Ge (Fd-3m) with N on 0.463% of the Ge sites (2.0×10²⁰ cm⁻³), periodic array of neutral dopants, at the undoped r2SCAN lattice, no spin-orbit coupling, conduction band edge taken at L by LAK on r²SCAN geometries (remark: not checked against measurements) => calculated mean energy of the majority-spin impurity band in the gap (above the valence band edge) 0.29 eV, calculated bottom of the majority-spin impurity band in the gap (above the valence band edge) 0.00 eV, calculated top of the majority-spin impurity band in the gap (above the valence band edge) 0.36 eV, filling of the majority-spin impurity band in the gap 90 %, share on N of the majority-spin impurity band in the gap 10 %, share on N's neighbors of the majority-spin impurity band in the gap 29 %
2H-MoS$_2$:Br (P63/mmc, 6.25% S-site substitution, [Br] = 2.3×10²¹ cm⁻³), bulk layered material, ordered neutral dopants, lattice constants fixed at pristine r2SCAN+rVV10 values, SOC neglected by TASK on r²SCAN+rVV10 geometries (remark: not checked against measurements; its carriers are neither clearly free nor bound) => calculated mean energy of the majority-spin impurity band in the gap (above the valence band edge) 1.02 eV, calculated bottom of the majority-spin impurity band in the gap (above the valence band edge) 0.62 eV, calculated top of the majority-spin impurity band in the gap (above the valence band edge) 1.47 eV, filling of the majority-spin impurity band in the gap 72 %, share on Br of the majority-spin impurity band in the gap 10 %, share on Br's neighbors of the majority-spin impurity band in the gap 74 %